With r2SCAN ΔSCF on HSE06 geometries, we obtain for a Zr atom (bonded to 6 O at 1.96 to 2.24 Å; 2.5 Å from the defect's centre; 0.7 Å into the amorphous ZrO2 from the interface) at an O vacancy (charge +2; 0.9 Å into the amorphous Al2O3 from the interface) in a stack of amorphous Al2O3 capped with amorphous ZrO2 (remark: atoms' shifts narrowly missed their lab check; one small model of the interface; includes a wider rearrangement of the stack; atoms move off their sites) a change in the same atom's Zr 3d binding energy on introducing the defect of -0.09 eV.

With r2SCAN, we obtain for a Zn atom (bonded to 4 O; 3.71 Å from the defect) at an O vacancy with one H 3.5 Å away (charge -1; as H on metal; the missing O was bonded to 1 In and 3 Zn; the metals nearest to the vacant site are In at 1.6 Å, Zn at 1.9 Å, Zn at 2.6 Å, Zn at 2.6 Å and Zn at 3.0 Å) in amorphous In-Zn-O with In:Zn = 1:5 (remark: not checked against measurements; a learned potential made the glass; metals trap two of the electrons, and in HSE06 such forms are almost never as stable as charge +1; includes a lasting rearrangement of the glass; without the cell's charged background, about 0.2 eV higher per unit of positive charge; with the core hole its sign may differ) an initial-state Zn 1s core-level shift (CLS) from the mean Zn binding energy in the defect-free film of -0.09 eV and a ΔEB(Zn 1s, initial state) with respect to the same site in the defect-free cell of 0.02 eV.

With HISS, we obtain for Cu_i near the a-SiO2/a-InGaZnO4 interface (0.2 Å into the amorphous InGaZnO4 from interface 2, bonded to 4 O at charge +3, bonded to 2 O at charge +1) (remark: one site in one model; not converged with the cell's size) an effective correlation energy U_eff at charge state +2 of 2.82 eV.

With DD-r2SCAN, we obtain for the point defect C_O in wurtzite ZnO (P6_3mc) (net spin 2 μB at charge 0 and 1 μB at charge -1) (remark: such values missed their lab check) a relaxation energy in charge state 0, from the equilibrium geometry of charge state -1 of 0.78 eV, an electron–phonon coupling strength (Huang–Rhys factor) in charge state 0, from the geometry of charge state -1 of 26, an effective phonon energy ħΩ in charge state 0, along the 0/-1 configuration coordinate of 24 meV, a relaxation energy in charge state -1, from the equilibrium geometry of charge state 0 of 0.77 eV, an electron–phonon coupling strength (Huang–Rhys factor) in charge state -1, from the geometry of charge state 0 of 26 and an effective phonon energy ħΩ in charge state -1, along the 0/-1 configuration coordinate of 25 meV.

Calculations on Ti in place of one Zr atom 4.3 Å below the Si-terminated ZrSi2(021) surface (axes c < a < b) with r2SCAN+rVV10 on rescaled rev-vdW-DF2 geometries (remark: the same calculation in rev-vdW-DF2 missed its lab check on pure metals) yield a formation energy of substitutional Ti on the Zr site (referenced to the elemental solids) of 0.66 eV and an impurity segregation energy, E(this site) − E(same site type 4.6 Å deep) of 0.07 eV.

Calculations on dissociation of adsorbed SiH3Cl into SiH3* and Cl* on the Ni/Si-terminated (111) surface of NiSi at an EtCp precoverage of 1.9 nm⁻² (1.54 nm² cell) with optB88-vdW//rev-vdW-DF2 (remark: the same calculation in rev-vdW-DF2 missed its lab check on clean surfaces' barriers; the clean surface was searched harder than the layer; it binds differently on the clean surface; the clean surface's cell may differ in width) yield a difference in gas-referenced transition-state energy between the covered and clean surfaces (covered − clean) of -0.45 eV.

Calculations on the band of the antisymmetric deformation of CH3 bonded to N (12 modes per cell) at the reacting site after the step Hf-O-H* + Hf(NMe2)4 → Hf-O-Hf(NMe2)3* + HNMe2 (earlier: HfCl4 binds at O-H and loses Cl as HCl, then H2O replaces the grafted group's Cl with OH, releasing HCl (three times)) on (101) surface of α-cristobalite SiO2 with 4.9 Q³ silanols/nm² (1.6 nm² cell) with rev-vdW-DF2 (remark: not checked against measurements; the product may have lower forms) yield an IR intensity per cell with the field normal to the surface of 37 km/mol.

With binary-encounter-Bethe (BEB) theory on G0W0 levels//ωB97X-D3(BJ), we obtain for gaseous Ga(CH2tBu)Cl2 (name: dichloro(neopentyl)gallium) (remark: not checked against measurements) an electron-impact ionization rate constant (Maxwellian EEDF, Te = 2 eV) of 3.9e-16 m³/s, an electron-impact ionization rate constant (Maxwellian EEDF, Te = 3 eV) of 3.9e-15 m³/s, an electron-impact ionization rate constant (Maxwellian EEDF, Te = 5 eV) of 2.9e-14 m³/s and an electron-impact ionization rate constant (Maxwellian EEDF, Te = 10 eV) of 1.6e-13 m³/s.

With HISS, we obtain for the point defect Sn_As in zinc-blende GaAs (F-43m) (net spin 1 μB at charge 0 and 0 μB at charge -1) (remark: this method missed its lab check) a (-1/0) thermodynamic transition level above the valence band edge of 0.30 eV and a (-1/0) thermodynamic transition level below the conduction band edge of 1.42 eV. Measurements on GaAs (F-43m) find a defect level above the valence band of 171 meV (for Sn, acceptor). Measurements on GaAs (zincblende, F-43m) find a defect level above the valence band of 167 meV (for Sn, deep acceptor).

Calculations on an ordered alloy with P on 1 of 16 Ge sites in Ge (Fd-3m) (neutral Ge15P cell of symmetry F-43m, in shear on (111) along [11-2], other stresses relaxed) with r2SCAN yield an E_strain at shear strain γ = 42% of 239.8 meV/atom and an E_strain at shear strain γ = 45.5% of 266.8 meV/atom.

Calculations on a short-circuited thin-film capacitor of (001)-oriented P4mm KNbO3 contacted by the SrO planes of two SrNbO3(001) electrodes (17 cation planes thick, ending in NbO2, cubic perovskite SrNbO3 strained to fit the film, started as one domain, polarity named as it started) with r2SCAN+rVV10 (remark: not checked against measurements) yield a bulk ⟨Δz⟩ (mean out-of-plane polar cation–anion offset) of 0.14 Å.

Calculations on the reaction Al(N2H4)* + N2H4(g) → Al(N2H4)2* at a top Al atom (originally bonded to 5 F) on five-coordinate site of α-AlF3(01-12) (1.92 nm² cell) with rev-vdW-DF2//r2SCAN+rVV10 (remark: not checked against measurements; a state may be metastable) yield a ΔE_rxn for the ligand-uptake step of -0.65 eV.